Formula, Symmetry, Case, Method, Remark, Result
InMnVF6, P312, -, r2SCAN meta-GGA, -, maximum local spin moment 4.595 μB
KScSiSe2S2, P21, lattice parameters set to KYSiSe2S2 values, HSE06 hybrid DFT, doubtful, effective mass of electrons 2.61 m0
Cd3PbSeTe3, P3m1, lattice parameters set to Cd3HgSeTe3 values, HSE06 hybrid DFT, -, calculated band gap 1.09 eV
Sr2YScAg4Zn4, C2/m, -, r²SCAN+rVV10+SOC, -, density of electronic states g(E) within roughly 0.4 eV on either side of the Fermi level 0.710 states/eV per atom
Rb2Sc2Bi2S, I4/mmm, -, PET-OMat-S (machine-learned potential), without LO-TO splitting, maximum zone-center phonon frequency (no LO-TO splitting) 367 1/cm
zircon-type YbAsO4, -, -3% uniaxial strain parallel to [001], HSE12, 4f levels left out, calculated band gap 6.73 eV
Nb2WReS8, Amm2, -, r²SCAN+rVV10, -, formation energy from the elements -1.07 eV per atom
WRuCo, P63/mmc, -, DFT-LDA, -, average volume per atom 12.7 Å³/atom
CdSn3S3Se, R3m, -, SCAN0, -, calculated band gap 0.94 eV
ZnGeN2, R3m, -, DFT (PBEsol), -, incompressibility 166 GPa
K2TaBr6, Fm-3m, (001) in-plane biaxial strain of -1.5%, r2SCAN meta-GGA, -, density of electronic states g(E) within roughly 0.2 eV on either side of the Fermi level 0.954 states/eV per atom; strain-induced change in total energy 1.091 meV atom⁻¹; mean in-plane stress (negative in compression) -0.372 GPa
Ga4Al4Te3SeS4, P3m1, -3% uniaxial strain parallel to [11-20], r²SCAN+D3(BJ), -, average volume per atom 24.9 Å³/atom